| Crystal | System | Functional | Remark | Quadrupole coupling C_Q of ¹⁷O [MHz] |
|---|---|---|---|---|
| a-InGaZnO4 | O atom (bonded to 1 In, 1 Ga and 2 Zn; 3.02 Å from the defect) at an O vacancy holding one H (charge +1; as H on metal; the missing O was bonded to 2 In and 1 Zn; nearest metals In at 2.1 Å, In at 2.1 Å, Zn at 2.3 Å, Ga at 2.9 Å and Zn at 3.1 Å) | LAK on r2SCAN geometries | such values missed their lab check; a learned potential made the glass; the structure isn't a minimum in HSE06 | 2.84 |